Calculated properties

amorphous phase of InGaZnO$_4$ (3 K/ps quench), Zn atom (bonded to 4 O at 1.97 to 2.03 Å), pristine structure from quench run 5 / r²SCAN with semicore states (remark: such values missed their lab check; a learned potential made the glass) / QCC C_Q for Zn-67: 29.4 MHz